At the r2SCAN meta-GGA level, a dilute Al solute in FePd2 (I4/mmm) (remark: it replaces Fe) shows an E$_{sol}$ at the solubility limit of 0.18 eV and a ΔV on adding the solute of 1.2 Å³ per solute atom.
At the r2SCAN meta-GGA level, Si as a dilute alloying solute in ScRh$_{6}$P$_{4}$ (P$\bar{6}$, hexagonal) (remark: it replaces P) shows an E$_{sol}$ at the solubility limit of -0.49 eV and a ΔV on adding the solute of 0.4 Å³ per solute atom.
According to r2SCAN meta-GGA, Al as a dilute alloying solute in divanadium carbide (V$_{2}$C) (P$\bar{3}$m1, trigonal) (remark: it replaces V) has an E$_{sol}$ at the solubility limit of 1.59 eV and a ΔV on adding the solute of 1.2 Å³ per solute atom.
According to r2SCAN meta-GGA, a dilute Rh solute in C49 HfSi2 (Cmcm) (remark: it replaces Si) has an E$_{sol}$ at the solubility limit of 1.06 eV and a ΔV on adding the solute of 0.7 Å³ per solute atom.